DFT results

pentatantalum trisilicide (Fmmm, no. 69), neutral missing Ta atom (V_Ta) (4-fold site), 32-atom cell, Si-rich | r2SCAN | defect formation energy: 1.72 eV
Ca₄In₂N (I4₁/amd, no. 141), neutral missing N atom (V_N), 28-atom cell, from the pure elements | PBEsol | defect formation energy: 2.97 eV
W3MoS7Se (P3m1), neutral W vacancy (site 3 of 3), 48-atom cell, from the pure elements | SCAN (remark: doubtful: it includes the strain energy of another functional's geometry) | defect formation energy: 6.25 eV
fluorite-type cobalt disilicide (Fm3̄m, no. 225), neutral missing Si atom (V_Si), 24-atom cell, Co-rich | LDA | defect formation energy: 2.00 eV
Mg₂Sn₃O₈ (P6₃mc, no. 186), neutral missing Mg atom (V_Mg) (4-fold site), 26-atom cell, from the pure elements | LDA (remark: doubtful: it includes the strain energy of another functional's geometry) | defect formation energy: 9.22 eV
ordered YTa₀.₅Nb₀.₅O₄ (C2, no. 5), neutral missing Nb atom (V_Nb), 48-atom cell, from the pure elements | PBE (remark: doubtful: it includes the strain energy of another functional's geometry) | defect formation energy: 16.03 eV
ordered Hf₀.₇₅Ti₀.₂₅O₂ (I4̄2m, no. 121), neutral missing Hf atom (V_Hf) (8-fold site), 24-atom cell, from the pure elements | SevenNet-0 (machine-learned potential) | defect formation energy: 16.03 eV
GaAl₆P₇ (Cm, no. 8), neutral missing Al atom (V_Al) (site 5 of 6), 42-atom cell, from the pure elements | PET-OMat-S (machine-learned potential) | defect formation energy: 5.20 eV
ordered Ga₀.₅Al₀.₅P₀.₅Sb₀.₅ (R3m, no. 160), neutral missing Ga atom (V_Ga), 28-atom cell, from the pure elements | PBE | defect formation energy: 1.56 eV
MgZnSi2N4 (Pc), neutral Si vacancy (site 2 of 2), 32-atom cell, from the pure elements | PBE | defect formation energy: 11.29 eV
ordered Hf₀.₈Zr₀.₂N (R3̄m, no. 166), neutral missing Hf atom (V_Hf) (site 1 of 2), 40-atom cell, from the pure elements | MACE-MPA-0 (machine-learned potential) | defect formation energy: 2.45 eV
Mg₃SbBi (P3m1, no. 156), neutral O interstitial defect (Oᵢ), under -0.8% of biaxial strain in the (0001) plane, 45-atom cell, from the pure elements | r2SCAN (remark: doubtful: it includes the strain energy of another functional's geometry) | defect formation energy: -3.19 eV
ZrSn2S6, neutral S vacancy (next to 2 Sn and 1 Zr) in a sheet, 27-atom cell, from the pure elements | PET-OMat-S (machine-learned potential) | defect formation energy: 1.40 eV
TiNbCN (P6̄m2, no. 187), neutral missing Nb atom (V_Nb) (next to 5 C), 36-atom cell, from the pure elements | PET-OMAD-S (machine-learned potential) | defect formation energy: 5.31 eV
CuAu-ordered GaP₀.₅As₀.₅, neutral P self-interstitial (Pᵢ), 32-atom cell, from the pure elements | PET-OMat-S (machine-learned potential) | defect formation energy: 2.88 eV
CoPd₃ (Pm3̄m, no. 221), neutral Pd on the Co site (Pd_Co), 32-atom cell, Co-rich | PBE | defect formation energy: -0.43 eV